compound; symmetry; system; functional; remark; result
h-BN; P63/mmc; vacancy of B next to a vacancy of N; HSE; "the host may rearrange around v_B–v_N(+2); v_B can rearrange into a lower defect"; association energy for EF at the VBM (positive if bound) 3.79 eV
ordered Hf0.5Zr0.5O2; Pc; Al_Zr-La_Hf associate, an ordered alloy; r²SCAN; "the host may rearrange around Al_Zr–La_Hf(+2); the host may rearrange around Al_Zr(+1); the host may rearrange around La_Hf(+1)"; association energy for (Al_Zr–La_Hf)²⁺ from Al_Zr⁺ + La_Hf⁺ (positive if bound) 0.91 eV
monoclinic HfO2; P2_1/c; H_i-H_i associate; HSE; -; "association energy for (H_i–H_i)²⁺ from H_i⁺ + H_i⁺ (positive if bound) -0.15 eV; association energy for (H_i–H_i)⁰ from H_i⁻ + H_i⁺ (positive if bound) 1.04 eV; association energy for (H_i–H_i)²⁻ from H_i⁻ + H_i⁻ (positive if bound) -0.09 eV"
alpha-Al2O3; R-3c; Zn on Al's site next to interstitial Cu; r²SCAN; "Zn_Al–Cu_i(+2) can rearrange into a lower defect; Zn_Al–Cu_i can rearrange into a lower defect"; association energy for (Zn_Al–Cu_i)²⁺ from Zn_Al⁰ + Cu_i²⁺ (positive if bound) 1.34 eV